formula; space group; theory; result
HgSnF6 (mercury tin fluoride); R-3, no. 148; HSE06; computed minimum vertical gap between the valence and conduction bands 4.45 eV
NaBi(BO3)2; R-3; HSE06; computed minimum vertical gap between the valence and conduction bands 3.65 eV
AgAuF6 (silver gold fluoride); Ia-3, no. 206; HSE06; "computed minimum vertical gap between the valence and conduction bands 1.98 eV; computed SOC-corrected band gap 1.78 eV"
Rb2CuAlCl6 (rubidium copper aluminum chloride); C2, no. 5; PBE; computed minimum vertical gap between the valence and conduction bands 3.29 eV